First-principles data

According to r2SCAN+rVV10, BiSn$_{2}$In [I$\bar{4}$2d, no. 122] has an In 5s PDOS per atom integrated over occupied states of 1.1, an occupied In 5s band center relative to the Fermi level of -6.10 eV, an In 5p PDOS per atom integrated over occupied states of 2.0, an occupied In 5p band center relative to the Fermi level of -3.10 eV, a Sn 5s PDOS per atom integrated over occupied states of 1.4 and an occupied Sn 5s band center relative to the Fermi level of -7.48 eV.
According to r2SCAN, PtRhNiMn [Pmmm, no. 47] has an E$_{form}$ of -0.33 eV per atom.
At the r2SCAN level, the 193Ir Mössbauer parameters of Ir$_{3}$Sc [I4/mmm, no. 139] shows a ⟨δ⟩ relative to Ir metal of 0.61 mm/s.
According to r2SCAN+rVV10, Zr$_{4}$GeTe$_{4}$ [C2/m, no. 12] has a nearest-neighbour Zr–Ge distance of 2.59 Å and a nearest-neighbour Zr–Te distance of 2.91 Å.